According to r²SCAN, Au substituting for Ni in CuNiP (F-43m) (1 in 8) has a substitutional energy of 1.5 eV.